## BaInSb [P3m1]
r2SCAN+rVV10 results
computed band gap: 0.56 eV

## Fr2NbSCl5 [I4mm]
HSE06 results
computed band gap: 3.04 eV

## Rb2LiSnAs2 [Ibam]
r2SCAN+rVV10 results
computed band gap: 0.00 eV

## Rb2KNpF6 [P2_1/c]
r2SCAN+U results
computed band gap: 1.79 eV

## C14H13O5P [P-1]
HSE06 results
computed band gap: 3.73 eV

## RbMnPuBr6 [P-31c]
r2SCAN+U+rVV10 results
computed band gap: 1.05 eV

## K3PuSb2Te6 [C2/m]
HSE06 results
computed band gap: 1.92 eV

## LaAcN2 [R-3m]
HSE06 results
computed band gap: 0.68 eV

## BaNiGa [P2_13]
r²SCAN results
computed band gap: 0.00 eV

## orthorhombic magnesium silicon nitride
GW (G0W0@r2SCAN) results
computed band gap: 6.28 eV
observed: band gap = 5.6 eV (X-ray emission and absorption)

## K4AgAuP2 [C2/m]
r2SCAN+rVV10 results
computed band gap: 1.27 eV

## CsTlFe2Cl8 [C2/m]
HSE06 results
computed band gap: 3.35 eV